| crystal | symmetry | method | remark | result |
|---|---|---|---|---|
| C$_{14}$H$_{19}$NO$_{5}$ | P-1, No. 2 | r2SCAN+rVV10 | - | N 2p PDOS per atom integrated over occupied states 3.2; occupied N 2p band centre relative to the VBM -4.64 eV |
| LaMg3Sb3 | R-3 | r2SCAN+rVV10 shifted to the HSE06 gap | - | n(E ⊥ c) at 589 nm 4.61; refractive index for 589 nm light polarised parallel to the c-axis 4.49 |
| KAmHfZrO$_{6}$ | Cm, No. 8 | r²SCAN | - | electron effective mass along the b axis 17 m0; electron effective mass m$_{e}$* at 4° from the (001) normal 18 m0; effective electron mass at 4° to the a direction 47 m0 |
| AcFePH | P4/nmm, No. 129 | r²SCAN | - | dip position in the reflection spectrum 440 nm; reflectance at the dip 33 % |
| Hf$_{4}$C$_{2}$TeSe | P-6m2, No. 187 | r²SCAN | - | shear modulus 112 GPa; Young's modulus of elasticity 272 GPa; Poisson's ratio 0.21; mass density 11.7 g cm⁻³; hydrostatic bulk modulus 159 GPa; universal anisotropy factor A$_{U}$ 0.03 |
| Co2Ni5Rh5 | C2/m | r²SCAN | - | Co 3d PDOS per atom integrated over occupied states 7.6; mean energy of the filled cobalt 3d states measured from the Fermi level -2.96 eV; Ni 3d PDOS per atom integrated over occupied states 8.7; mean energy of the filled nickel 3d states measured from the Fermi level -2.18 eV; Rh 4d PDOS per atom integrated over occupied states 8.3; mean energy of the filled rhodium 4d states measured from the Fermi level -3.06 eV |
| strontium tantalum oxynitride | C222$_{1}$, No. 20 | r²SCAN | - | atomic volume 13.1 A^3/atom |
| BaDyFe2O5 | Pmma | r2SCAN+U | 4f levels left out | hull distance 16 meV/atom; mass density 6.97 g cm⁻³; net magnetic moment excluding 4f moments 0.00 μB per formula unit |